Simulation summary

ZnO(0001) (wurtzite, hydroxylated, 5.6 bridging OH/nm²), C atom (bonded to O and Mo; one of 5 alike) of intact adsorbed Mo(CO)6, surface concentration Γ = 0.92 nm⁻² by HSE06 ΔSCF on r2SCAN+rVV10 geometries (remark: its lab check passed, but had no case like this; the slab has an unscreened polarization field; the slab's own field lowers the top's lines by roughly 0.2 eV against the substrate's; a bond of the surface opens) => core-level C 1s binding energy (from the vacuum level of the adsorbate-free surface, calibrated to one measured line) 290.14 eV
dried amorphous SiO2, with strained, exposed Si and 1.4 free OH per nm², C atom (bonded to H, 2 C and Mg; C-C 1.42 Å, C-Mg 2.33 Å; one of 5 alike) of intact adsorbed MgCp2, coverage 0.69 per nm² by PBEsol ΔSCF on r2SCAN+rVV10 geometries (remark: its lab check passed, but had no case like this; one small patch, and a learned potential made the glass; the surface is metastable, as it has a lower form; partly dissociated, with a bond stretched by over 18%; at best metastable, as a reacted form is lower) => core-level C 1s binding energy (from the vacuum level of the adsorbate-free surface, calibrated to one measured line) 290.34 eV
amorphous InGaZnO4 with 6.9 OH per nm², C atom (in C6H15O3Ti; bonded to H, O and 2 C; one of 2 alike) of the adsorbed product of the step O-Ti(OiPr)3* + H2O → O-Ti(OH)(OiPr)2* + iPrOH (earlier: Ti(OiPr)4 binds at O-H and loses OiPr as iPrOH), coverage 0.86 per nm² by PBEsol ΔSCF on r2SCAN+rVV10 geometries (remark: its lab check passed, but had no case like this; one small patch, and a learned potential made the glass; the surface is metastable, as it has a lower form; the product may have lower forms) => core-level C 1s binding energy (from the vacuum level of the adsorbate-free surface, calibrated to one measured line) 291.36 eV
pristine am-Al₂O₃ surface, C atom (bonded to 3 H and Al; one of 2 alike) of intact adsorbed AlMe3, surface concentration Γ = 0.90 nm⁻² by HSE06 ΔSCF on r2SCAN+rVV10 geometries (remark: its lab check passed, but had no case like this; one small patch, and a learned potential made the glass; at best metastable, as a reacted form is lower) => core-level C 1s binding energy (from the vacuum level of the adsorbate-free surface, calibrated to one measured line) 289.01 eV